Formula; Case; Functional; Remark; Energy change on moving the solute from a substitutional site in bulk CuAl2 to the most stable segregation site [eV]
θ-CuAl2 with P substituted on Al sites at the (101)[010] symmetric tilt grain boundary; solute coverage of one atom per 0.92 nm²; DFT-r2SCAN; "not checked against measurements; a lower structure of the clean boundary exists"; -0.25